Computed values

1. amorphous InZnO_x (In/Zn = 1/2), In atom (with a share of the trapped electrons; neighbours O at 2.09, 2.19, 2.23 and 2.26 Å; nearest metal Zn at 2.94 Å; 1.9 Å from the defect) at an O vacancy (charge 0; the missing O was bonded to 1 In and 2 Zn; nearest metals Zn at 1.6 Å, Zn at 1.6 Å, In at 1.9 Å, Zn at 3.3 Å and Zn at 3.4 Å): r2SCAN (remark: not checked against measurements; a learned potential made the glass; with the core hole its sign may differ) initial-state contribution to the In 1s binding energy shift from the average over In atoms in the defect-free film 0.59 eV, change in the atom's initial-state In 1s binding energy on introducing the defect 0.52 eV
2. amorphous InZnO_x (In/Zn = 2/1), In atom (bonded to 5 O and 1 H; to 5 O without the defect; 2.31 Å from the defect) at an O vacancy holding two H (charge 0; as two H on metals; the missing O was bonded to 4 In; nearest metals In at 1.9 Å, In at 2.1 Å, In at 2.4 Å, In at 2.6 Å and In at 3.4 Å): r2SCAN (remark: not checked against measurements; a learned potential made the glass; with the core hole its sign may differ) initial-state contribution to the In 1s binding energy shift from the average over In atoms in the defect-free film 0.20 eV, change in the atom's initial-state In 1s binding energy on introducing the defect -0.10 eV
3. amorphous InGaO_x (In/Ga = 3/1), In atom (bonded to 4 O; 3.63 Å from the defect) at an O vacancy holding one H (charge +1; as H on metal; the missing O was bonded to 3 In and 1 Ga; nearest metals In at 2.1 Å, In at 2.1 Å, Ga at 2.4 Å, In at 2.6 Å and In at 3.6 Å): r2SCAN (remark: not checked against measurements; a learned potential made the glass; without the cell's charged background, about 0.2 eV higher per unit of positive charge; with the core hole its sign may differ) initial-state contribution to the In 1s binding energy shift from the average over In atoms in the defect-free film 0.21 eV, change in the atom's initial-state In 1s binding energy on introducing the defect -0.05 eV
4. non-crystalline InGaZnO4, In atom (with a share of the trapped electrons; neighbours O at 2.21, 2.25, 2.26 and 2.28 Å; nearest metal In at 2.83 Å; 1.59 Å from the defect) at an O vacancy with one H 3.5 Å away (charge -1; as H on metal; the missing O was bonded to 3 In and 1 Ga; the metals nearest to the vacant site are In at 1.6 Å, In at 1.8 Å, In at 2.2 Å, Zn at 3.5 Å and Ga at 3.6 Å): r2SCAN (remark: not checked against measurements; a learned potential made the glass; metals trap two of the electrons, and in HSE06 such forms are almost never as stable as charge +1; without the cell's charged background, about 0.2 eV higher per unit of positive charge; with the core hole its sign may differ) initial-state contribution to the In 1s binding energy shift from the average over In atoms in the defect-free film 0.49 eV, change in the atom's initial-state In 1s binding energy on introducing the defect 0.52 eV
5. amorphous In-Ga-Zn-O (In:Ga:Zn = 4:1:1), In atom (bonded to 6 O; 2.66 Å from the defect) at interstitial H (charge -1; as a hydroxyl; nearest metals In at 2.6 Å, In at 2.7 Å, In at 2.7 Å, In at 3.0 Å and In at 3.1 Å): r2SCAN (remark: not checked against measurements; a learned potential made the glass; it may ionize in a larger cell; metals trap two of the electrons, and in HSE06 such forms are almost never as stable as charge +1; without the cell's charged background, about 0.2 eV higher per unit of positive charge; with the core hole its sign may differ) initial-state contribution to the In 1s binding energy shift from the average over In atoms in the defect-free film 0.00 eV, change in the atom's initial-state In 1s binding energy on introducing the defect -0.14 eV
6. amorphous In-Ga-Zn-O (In:Ga:Zn = 2:3:1), In atom (bonded to 6 O; 3.77 Å from the defect) at interstitial H (charge +1; as a hydroxyl; nearest metals Zn at 2.5 Å, In at 2.7 Å, Zn at 2.7 Å, In at 2.8 Å and Ga at 3.1 Å): r2SCAN (remark: not checked against measurements; a learned potential made the glass; includes a lasting rearrangement of the glass; without the cell's charged background, about 0.2 eV higher per unit of positive charge; with the core hole its sign may differ) initial-state contribution to the In 1s binding energy shift from the average over In atoms in the defect-free film -0.21 eV, change in the atom's initial-state In 1s binding energy on introducing the defect -0.12 eV
7. non-crystalline In2O3, In atom (bonded to 6 O; to 5 O without the defect; 3.65 Å from the defect) at an O vacancy with one H 3.8 Å away (charge -1; as H on metal; the missing O was bonded to 3 In; the metals nearest to the vacant site are In at 1.8 Å, In at 1.9 Å, In at 2.2 Å, In at 3.5 Å and In at 3.5 Å): r2SCAN (remark: not checked against measurements; a learned potential made the glass; it may ionize in a larger cell; metals trap two of the electrons, and in HSE06 such forms are almost never as stable as charge +1; without the cell's charged background, about 0.2 eV higher per unit of positive charge; with the core hole its sign may differ) initial-state contribution to the In 1s binding energy shift from the average over In atoms in the defect-free film -0.01 eV, change in the atom's initial-state In 1s binding energy on introducing the defect -0.04 eV
8. amorphous In-Ga-Zn-O (In:Ga:Zn = 10:1:1), In atom (bonded to 5 O; 3.78 Å from the defect) at an O vacancy with one H 2.1 Å away (charge -1; as H on metal; the missing O was bonded to 3 In and 1 Zn; the metals nearest to the vacant site are In at 1.6 Å, In at 1.8 Å, Zn at 2.4 Å, In at 2.8 Å and In at 3.5 Å): r2SCAN (remark: not checked against measurements; a learned potential made the glass; it may ionize in a larger cell; metals trap two of the electrons, and in HSE06 such forms are almost never as stable as charge +1; without the cell's charged background, about 0.2 eV higher per unit of positive charge; with the core hole its sign may differ) initial-state contribution to the In 1s binding energy shift from the average over In atoms in the defect-free film 0.19 eV, change in the atom's initial-state In 1s binding energy on introducing the defect 0.07 eV
9. amorphous In-Ga-Zn oxide (In:Ga:Zn = 1:2:1), In atom (neighbours O at 2.09, 2.17, 2.18, 2.19 and 2.25 Å; nearest metal Ga at 3.06 Å; 3.38 Å from the defect) at interstitial H (charge +1; as a hydroxyl; nearest metals Ga at 2.4 Å, Ga at 2.5 Å, In at 2.6 Å, Ga at 2.7 Å and In at 3.0 Å): r2SCAN (remark: not checked against measurements; a learned potential made the glass; without the cell's charged background, about 0.2 eV higher per unit of positive charge; with the core hole its sign may differ) initial-state contribution to the In 1s binding energy shift from the average over In atoms in the defect-free film 0.69 eV, change in the atom's initial-state In 1s binding energy on introducing the defect 0.35 eV
10. amorphous In-Ga-Zn-O (In:Ga:Zn = 1:4:1), In atom (bonded to 6 O; 3.89 Å from the defect) at interstitial H (charge -1; as H on metal; nearest metals In at 1.7 Å, Ga at 2.6 Å, In at 2.7 Å, Ga at 2.8 Å and Zn at 2.8 Å): r2SCAN (remark: not checked against measurements; a learned potential made the glass; usually not the lowest form at this charge; without the cell's charged background, about 0.2 eV higher per unit of positive charge; with the core hole its sign may differ) initial-state contribution to the In 1s binding energy shift from the average over In atoms in the defect-free film -0.29 eV, change in the atom's initial-state In 1s binding energy on introducing the defect -0.28 eV
11. amorphous InZnO_x (In/Zn = 1/3), In atom (bonded to 5 O; 3.45 Å from the defect) at an O vacancy (charge +2; the missing O was bonded to 1 In and 2 Zn; nearest metals Zn at 2.2 Å, In at 2.2 Å, Zn at 2.2 Å, Zn at 2.5 Å and Zn at 2.8 Å): r2SCAN (remark: not checked against measurements; a learned potential made the glass; without the cell's charged background, about 0.2 eV higher per unit of positive charge; with the core hole its sign may differ) initial-state contribution to the In 1s binding energy shift from the average over In atoms in the defect-free film 0.18 eV, change in the atom's initial-state In 1s binding energy on introducing the defect 0.04 eV
12. amorphous In-Ga-Zn oxide (In:Ga:Zn = 3:1:1), In atom (bonded to 5 O and 1 H; to 6 O without the defect; 1.91 Å from the defect) at an O vacancy with one H 3.6 Å away (charge -1; as H on metal; the missing O was bonded to 2 In and 1 Zn; the metals nearest to the vacant site are In at 1.6 Å, In at 2.1 Å, In at 2.2 Å, Zn at 2.6 Å and Zn at 3.1 Å): r2SCAN (remark: not checked against measurements; a learned potential made the glass; it may ionize in a larger cell; metals trap two of the electrons, and in HSE06 such forms are almost never as stable as charge +1; without the cell's charged background, about 0.2 eV higher per unit of positive charge; with the core hole its sign may differ) initial-state contribution to the In 1s binding energy shift from the average over In atoms in the defect-free film 0.24 eV, change in the atom's initial-state In 1s binding energy on introducing the defect 0.31 eV